Computed values

Q: What does SCAN+rVV10 give for MgMnCr4Se8 (I-4m2)?
A: The largest spin moment on one atom is 4.350 μB.